Simulation summary

Within r²SCAN+U, the (0 0 1) Sr₂FeTaO₆ surface [P2₁/c] is found to have a cation-site CO adsorption energy of -0.56 eV.
AgIrS₂ [P2₁/m] was studied in G₀W₀@r²SCAN (with r²SCAN's spin-orbit coupling added), where its calculated lowest direct G₀W₀ quasiparticle gap including SOC equals 1.78 eV and its calculated G₀W₀+SOC gap difference Eg(direct) − Eg(fundamental) equals 0.22 eV.
Ag₂MgSiTe₄ [I4̄] was studied in HSE06 hybrid DFT, where its calculated band-gap energy equals 1.8 eV.
Within r2SCAN meta-GGA, Nb₃W₂Mo₄ [P3̄m1] (remark: +3.32 eV and +3.10 eV on other faces) is found to have a r2SCAN adsorption energy of C relative to that of O of 2.91 eV.
Within r2SCAN meta-GGA, Ba₆Ru₃O₁₂Cl₂ [P3̄m1] is found to have a net spin moment of 0.0 Bohr magnetons per atom.
Dilute-limit Mn incorporation in Co₆GeSi [P4/mmm] was studied in r2SCAN meta-GGA, where its lattice volume change per dissolved manganese atom equals 3.6 Å³.
Within the study of a defect (r²SCAN, against HSE06's band edges), a K interstitial in MgZnS₂ [P4̄m2] is found to have a defect formation energy for a midgap Fermi level, minimized over the allowed atomic chemical potentials of 2.94 eV and an interstitial formation energy at mid-gap (elemental reference) of 1.70 eV.
Within r2SCAN meta-GGA, Fe5Zn3 [Cmmm] is found to have a largest local moment of 2.85 Bohr magnetons, a μ_0M_s of 1.56 T, an absolute spin polarisation at the Fermi level of 36 % and an energy gain of the FM state over the most stable alternative spin configuration of 5 meV per magnetic atom.
IrGe [Pnma] was studied in r2SCAN meta-GGA, where its net spin moment equals 0.0 Bohr magnetons per atom.
Within RPBE, the (0 0 1) LaCo₂Ge₂ surface [I4/mmm] is found to have an adsorption energy of atomic oxygen at the GGA-RPBE level of -0.81 eV.
Within r²SCAN, for its lowest face, WFe₂B₄ [Immm] is found to have an E_surf of 1.96 J/m2 and a WF of 4.81 eV.
Ti₁₆MnC₈As₇ [P6̄m2] was studied in DFT (PBEsol), where its net spin moment equals 0.0 Bohr magnetons per atom.
Within r2SCAN meta-GGA, the (1 5 1) ScRh₃Ga₂ surface [Cmmm] is found to have a surface energy σ of 1.8 J/m2.
AgBi2F12 [P-1] was studied in r²SCAN+D4, where its bulk modulus K equals 20 GPa.
Within r2SCAN meta-GGA, Y₅CuS₄ [C2/m] is found to have a modulus of elasticity in shear of 51 GPa and an elastic modulus of 128 GPa.
Bi8SnSi7O28 [Cm] was studied in r²SCANh, where its net spin moment equals 0.0 Bohr magnetons per atom.
the (1 1 0) KNa₂CuO₂ surface [I4mm] was studied in r2SCAN meta-GGA, where its surface energy σ equals 0.5 J/m2.
Mg₃CdSe₄ [Pmn2₁] was studied in r²SCAN+rVV10, where its density ρ equals 3.91 g/cc, its E_compound − E_competing phases equals 15 meV per atom and its E_coh per atom equals 3.47 eV per atom.
Y₃Cu₂Ga [P3̄m1] was studied in r2SCAN meta-GGA, where its modulus of elasticity in shear equals 36 GPa and its elastic modulus equals 93 GPa.
Within HSE06 with spin-orbit coupling where it matters, at 300 K, Zr₃O₃N₂ [Cmcm] is found to have an n-type DOS effective mass md* at the HSE06 level of 1.57 m_0.
Na₃Fe₄CrO₉ [C2/c] was studied in r²SCAN+rVV10, where its largest local moment equals 3.53 Bohr magnetons, its μ_0M_s equals 0.00 T and its energy gain of the FM state over the most stable alternative spin configuration equals -326 meV per magnetic atom.
Sr₂La₂O₅ [R3̄m] was studied in PBE0, where its Eg (PBE0) equals 5.79 eV.
Ni2TaGa [Fm-3m] was studied in r²SCAN+rVV10, where its formation enthalpy equals -0.4 eV per atom.
Within QSGW, tetragonal AgInS₂ is found to have a calculated band-gap energy of 2.0 eV. As measured, it has a band gap of 1.91 eV (chalcopyrite, 300 K, direct, unpolarised light, photoconductivity).